DFT results

Mg6IrIn2 [P-62m] / DFT-r2SCAN / plasma frequency: 4.83 eV / rms Fermi velocity: 8.13 ×10⁵ m/s / resistivity times mean free path: 18.3 ×10⁻¹⁶ Ω m² / lowest plasma frequency: 4.66 eV / highest plasma frequency: 5.13 eV / resistivity times mean free path along best axis: 16.4 ×10⁻¹⁶ Ω m²
Hf4VIr3 [I4/mmm] / DFT-r2SCAN / plasma frequency: 3.72 eV / rms Fermi velocity: 3.82 ×10⁵ m/s / resistivity times mean free path: 16.3 ×10⁻¹⁶ Ω m² / lowest plasma frequency: 2.67 eV / highest plasma frequency: 4.14 eV / resistivity times mean free path along best axis: 13.5 ×10⁻¹⁶ Ω m²
cubic Ga3 Ru1 Tm1 [Pm-3m, cubic] / DFT-r2SCAN / plasma frequency: 3.71 eV / rms Fermi velocity: 5.36 ×10⁵ m/s / resistivity times mean free path: 20.4 ×10⁻¹⁶ Ω m²
Hf3Ni2Si3 [Cmcm] / DFT-r2SCAN / plasma frequency: 3.35 eV / rms Fermi velocity: 4.03 ×10⁵ m/s / resistivity times mean free path: 18.5 ×10⁻¹⁶ Ω m² / lowest plasma frequency: 2.67 eV / highest plasma frequency: 3.65 eV / resistivity times mean free path along best axis: 15.7 ×10⁻¹⁶ Ω m²
rhombohedral Gd1 Hf1 N2 [R-3m, rhombohedral] / DFT-r2SCAN / plasma frequency: 5.18 eV / rms Fermi velocity: 7.50 ×10⁵ m/s / resistivity times mean free path: 14.6 ×10⁻¹⁶ Ω m² / lowest plasma frequency: 4.96 eV / highest plasma frequency: 5.58 eV / resistivity times mean free path along best axis: 12.9 ×10⁻¹⁶ Ω m²
MgAu12Zn6 [R-3] / DFT-r2SCAN / plasma frequency: 6.60 eV / rms Fermi velocity: 10.1 ×10⁵ m/s / resistivity times mean free path: 11.9 ×10⁻¹⁶ Ω m² / lowest plasma frequency: 6.27 eV / highest plasma frequency: 7.23 eV / resistivity times mean free path along best axis: 9.94 ×10⁻¹⁶ Ω m²
tetragonal Mn1 Nb1 Rh6 [P4/mmm, tetragonal] / DFT-r2SCAN / plasma frequency: 4.29 eV / rms Fermi velocity: 3.66 ×10⁵ m/s / resistivity times mean free path: 10.7 ×10⁻¹⁶ Ω m² / lowest plasma frequency: 4.23 eV / highest plasma frequency: 4.40 eV / resistivity times mean free path along best axis: 9.59 ×10⁻¹⁶ Ω m²
monoclinic Ir1 O6 W1 [P2$_{1}$/c, monoclinic] / DFT-r2SCAN / plasma frequency: 2.37 eV / rms Fermi velocity: 4.33 ×10⁵ m/s / resistivity times mean free path: 40.4 ×10⁻¹⁶ Ω m² / lowest plasma frequency: 0.14 eV / highest plasma frequency: 2.95 eV / resistivity times mean free path along best axis: 26.3 ×10⁻¹⁶ Ω m²
hexagonal Cd1 Cu1 Pr1 [P-62m, hexagonal] / DFT-r2SCAN / plasma frequency: 3.68 eV / rms Fermi velocity: 3.59 ×10⁵ m/s / resistivity times mean free path: 14.5 ×10⁻¹⁶ Ω m² / lowest plasma frequency: 3.24 eV / highest plasma frequency: 4.43 eV / resistivity times mean free path along best axis: 10.1 ×10⁻¹⁶ Ω m²
orthorhombic C1 Ti1 V2 [Cmcm, orthorhombic] / DFT-r2SCAN / plasma frequency: 3.29 eV / rms Fermi velocity: 2.58 ×10⁵ m/s / resistivity times mean free path: 13.1 ×10⁻¹⁶ Ω m² / lowest plasma frequency: 2.64 eV / highest plasma frequency: 3.59 eV / resistivity times mean free path along best axis: 10.3 ×10⁻¹⁶ Ω m²
monoclinic Au1 Pd3 Sb1 [C2/c, monoclinic] / DFT-r2SCAN / plasma frequency: 5.14 eV / rms Fermi velocity: 6.09 ×10⁵ m/s / resistivity times mean free path: 12.3 ×10⁻¹⁶ Ω m² / lowest plasma frequency: 3.60 eV / highest plasma frequency: 6.09 eV / resistivity times mean free path along best axis: 8.97 ×10⁻¹⁶ Ω m²
tetragonal Al4 Co3 Pt1 [P4/mmm, tetragonal] / DFT-r2SCAN / plasma frequency: 4.94 eV / rms Fermi velocity: 7.21 ×10⁵ m/s / resistivity times mean free path: 15.1 ×10⁻¹⁶ Ω m² / lowest plasma frequency: 3.89 eV / highest plasma frequency: 5.39 eV / resistivity times mean free path along best axis: 12.9 ×10⁻¹⁶ Ω m²
Ti4Ta3Nb4 [C2/m] / DFT-r2SCAN / plasma frequency: 3.18 eV / rms Fermi velocity: 2.20 ×10⁵ m/s / resistivity times mean free path: 12.0 ×10⁻¹⁶ Ω m² / lowest plasma frequency: 2.93 eV / highest plasma frequency: 3.62 eV / resistivity times mean free path along best axis: 9.78 ×10⁻¹⁶ Ω m²
orthorhombic Ga9 Mg3 Zn2 [Immm, orthorhombic] / DFT-r2SCAN / plasma frequency: 6.34 eV / rms Fermi velocity: 9.40 ×10⁵ m/s / resistivity times mean free path: 12.3 ×10⁻¹⁶ Ω m² / lowest plasma frequency: 5.42 eV / highest plasma frequency: 7.08 eV / resistivity times mean free path along best axis: 10.1 ×10⁻¹⁶ Ω m²
monoclinic Ca1 Hf3 N6 Zr2 [C2/m, monoclinic] / DFT-r2SCAN / plasma frequency: 3.97 eV / rms Fermi velocity: 6.24 ×10⁵ m/s / resistivity times mean free path: 20.6 ×10⁻¹⁶ Ω m² / lowest plasma frequency: 3.20 eV / highest plasma frequency: 4.72 eV / resistivity times mean free path along best axis: 15.3 ×10⁻¹⁶ Ω m²
hexagonal In2 Se1 [P6$_{3}$/mmc, hexagonal] / r2SCAN+rVV10 / plasma frequency: 3.40 eV / rms Fermi velocity: 6.25 ×10⁵ m/s / resistivity times mean free path: 29.4 ×10⁻¹⁶ Ω m² / lowest plasma frequency: 3.30 eV / highest plasma frequency: 3.57 eV / resistivity times mean free path along best axis: 23.9 ×10⁻¹⁶ Ω m²
orthorhombic C2 Si1 V4 [Cmcm, orthorhombic] / DFT-r2SCAN / plasma frequency: 2.57 eV / rms Fermi velocity: 2.27 ×10⁵ m/s / resistivity times mean free path: 18.2 ×10⁻¹⁶ Ω m² / lowest plasma frequency: 2.47 eV / highest plasma frequency: 2.69 eV / resistivity times mean free path along best axis: 16.4 ×10⁻¹⁶ Ω m²
hexagonal Si1 Y1 Zn1 [P6$_{3}$/mmc, hexagonal] / DFT-r2SCAN / plasma frequency: 3.66 eV / rms Fermi velocity: 5.07 ×10⁵ m/s / resistivity times mean free path: 19.5 ×10⁻¹⁶ Ω m² / lowest plasma frequency: 2.61 eV / highest plasma frequency: 4.09 eV / resistivity times mean free path along best axis: 15.9 ×10⁻¹⁶ Ω m²
orthorhombic Al4 Pt2 Zr1 [Pnma, orthorhombic] / DFT-r2SCAN / plasma frequency: 3.43 eV / rms Fermi velocity: 4.23 ×10⁵ m/s / resistivity times mean free path: 19.2 ×10⁻¹⁶ Ω m² / lowest plasma frequency: 1.62 eV / highest plasma frequency: 5.19 eV / resistivity times mean free path along best axis: 9.12 ×10⁻¹⁶ Ω m²
monoclinic C4 Cu1 Ti8 [C2/m, monoclinic] / DFT-r2SCAN / plasma frequency: 2.23 eV / rms Fermi velocity: 2.09 ×10⁵ m/s / resistivity times mean free path: 22.8 ×10⁻¹⁶ Ω m² / lowest plasma frequency: 1.82 eV / highest plasma frequency: 2.70 eV / resistivity times mean free path along best axis: 16.6 ×10⁻¹⁶ Ω m²
monoclinic P3 V5 Zr1 [P2$_{1}$/m, monoclinic] / DFT-r2SCAN / plasma frequency: 2.14 eV / rms Fermi velocity: 2.42 ×10⁵ m/s / resistivity times mean free path: 28.6 ×10⁻¹⁶ Ω m² / lowest plasma frequency: 1.36 eV / highest plasma frequency: 2.73 eV / resistivity times mean free path along best axis: 18.8 ×10⁻¹⁶ Ω m²
tetragonal Ca1 Ge2 Ni2 [I4/mmm, tetragonal] / DFT-r2SCAN / plasma frequency: 5.32 eV / rms Fermi velocity: 5.51 ×10⁵ m/s / resistivity times mean free path: 9.82 ×10⁻¹⁶ Ω m² / lowest plasma frequency: 5.30 eV / highest plasma frequency: 5.34 eV / resistivity times mean free path along best axis: 9.11 ×10⁻¹⁶ Ω m²
HoTc2 [P63/mmc] / DFT-r2SCAN / plasma frequency: 3.92 eV / rms Fermi velocity: 2.95 ×10⁵ m/s / resistivity times mean free path: 11.5 ×10⁻¹⁶ Ω m² / lowest plasma frequency: 3.58 eV / highest plasma frequency: 4.07 eV / resistivity times mean free path along best axis: 10.9 ×10⁻¹⁶ Ω m²
orthorhombic Ba1 In4 Ir1 [Pmma, orthorhombic] / DFT-r2SCAN / plasma frequency: 3.34 eV / rms Fermi velocity: 6.26 ×10⁵ m/s / resistivity times mean free path: 28.9 ×10⁻¹⁶ Ω m² / lowest plasma frequency: 2.79 eV / highest plasma frequency: 4.00 eV / resistivity times mean free path along best axis: 20.8 ×10⁻¹⁶ Ω m²